DFT results

r2SCAN predicts that tetragonal YNbSe4 (I41/a) has a formation energy of -1.22 eV atom⁻¹.

PBEsol+SOC predicts that a trigonal Fe7GaAl4(10-10) slab (P-3m1) (3.5 Å slab) has an E_surf of 2.47 J/m².

r2SCAN predicts that Mn replacing Cr (MnCr) (site 1 of 2) in trigonal MoCrC2 (P-3m1) (sublattice concentration 1/8) has a density of states N(E) averaged over approximately EF ± 0.4 eV of 0.466 states/eV per atom.

HISS predicts that a neutral Mg vacancy (site 3 of 3) in Ca6Mg5Al (C2/m) (24-atom cell) has a density of states N(E) averaged over approximately EF ± 0.4 eV of 0.571 states/eV per atom.

HSE06 predicts that a hexagonal TaAl(11-20) slab (P63/mmc) (8.7 Å slab) has a calculated E_gap of 0.00 eV. Experiment gives bulk TaAl (phase not stated) a band gap of 0 eV (metallic, no gap).

PET-OMAD-S (machine-learned potential) gives monoclinic ordered Hf0.5Ti0.5V5 (C2/m) a formation energy of 0.08 eV atom⁻¹.

PET-OMat-S (machine-learned potential) predicts that P substituting for C in Hf4ZrC4 (I4/m) (1 in 16) has a ΔE_sub of 0.49 eV.

OFR2 predicts that tetragonal Ag4Bi3SbO4S4 (I4mm) (remark: doubtful: it includes the strain energy of another functional's geometry) has a formation energy of -0.69 eV atom⁻¹.

PBEsol gives Ga substituting for In in Y4Ru3In (P4/mmm) (1 in 4) a ΔE_sub of -0.38 eV.

r2SCAN predicts that orthorhombic ordered In0.5Al0.5S (Ima2) has a calculated lowest direct bandgap of 1.885 eV.

PBEsol predicts that triclinic FePt3Cu4 (P-1) has a density of states N(E) averaged over approximately EF ± 0.4 eV of 0.595 states/eV per atom, a near-EF spin polarization of -35.83 % and a largest atomic spin magnetic moment of 2.869 μ_B.

PBEsol predicts that a neutral Nb-on-Sb antisite (NbSb) in tetragonal Nb5Ga2Sb (I4/mcm) (cell size N_atoms = 32) has a density of states N(E) averaged over approximately EF ± 0.4 eV of 0.527 states/eV per atom.

r2SCAN predicts that the (11-20) surface of InB3N4 (P3m1) (4.1 Å film) has a calculated lowest direct bandgap of 0.583 eV.

optB88-vdW predicts that a neutral Sb-on-Ge antisite (SbGe) in hexagonal Hf2GeSb (P63/mmc) (cell size N_atoms = 32) has a density of states N(E) averaged over approximately EF ± 0.4 eV of 0.454 states/eV per atom.

LDA predicts that a neutral I vacancy (VI) in hexagonal ordered Mg0.5Hg0.5I (P63/mmc) (cell size N_atoms = 32) (remark: doubtful: the moment doesn't fit the electron count, so bands are partly filled on this k-mesh) has a M_tot per cell of 0.556 μ_B and a largest atomic spin magnetic moment of 0.018 μ_B.

r2SCAN predicts that the (11-20) surface of K2Na2HgAs2 (R-3m) (10.6 Å film) has an E_surf of 0.29 J/m².

TM predicts that orthorhombic Zr2Ir3Ni3 (Pmmm) has a density of states N(E) averaged over approximately EF ± 0.4 eV of 0.781 states/eV per atom.

r2SCAN predicts that a (001) film of CoNi (about 8 Å thick ({10-11} on the underlying hexagonal axes)) has a density of states N(E) averaged over approximately EF ± 0.2 eV of 0.966 states/eV per atom, a near-EF spin polarization of -71.54 % and a largest atomic spin magnetic moment of 1.939 μ_B.

WC gives a monoclinic RuNi4Al5(100) slab (C2/m) (11.8 Å slab) a work function of 4.13 eV.

HSE06 predicts that monoclinic InAl5As6 (C2) (remark: doubtful: it includes the strain energy of another functional's geometry) has a formation energy of -0.59 eV atom⁻¹.

HSE06+D3 predicts that ZrBr2I2 (C2/c) has an a of 13.56 Å, a unit-cell edge length b of 8.170 Å, a lattice parameter c of 7.087 Å, a mass density of 4.271 g/cm^3, an average nearest-neighbor distance of 2.635 Å and a ∠(a, c) of the conventional cell of 91.09 deg.

SevenNet-0 (machine-learned potential) gives Nb4VIr5 (P4/mmm) a formation energy of -0.49 eV atom⁻¹.

r2SCAN predicts that a monoclinic BaSrCrO4(010) slab (P21/m) (8.7 Å slab) has a magnetization M of 0.29 Bohr magnetons per atom.

SCAN predicts that orthorhombic V6WGe (Amm2) has a density of states N(E) averaged over approximately EF ± 0.4 eV of 0.971 states/eV per atom.